DFT results

1. Hf3Ti3Al6C10 in #164: PET-OMat-S (machine-learned potential) mean atomic volume 11.4 A^3/atom
2. TiMo3Se4Te4 in Pm, +2.4% biaxial strain in the (001) plane: LDA calculated energy band gap 0.00 eV
3. cubic perovskite KZnF3 in Pm-3m: PBE static dielectric constant 10.6; vs measured: static permittivity = 8.85
4. Ta4WC5 in #12: PBEsol theoretical density 14.86 g/cm3, average nearest-neighbor distance ⟨dNN⟩ 2.196 Å, a 10.38 Å, b lattice parameter 3.124 Å, length of lattice vector c 7.667 Å, β (conventional cell) 119.5 °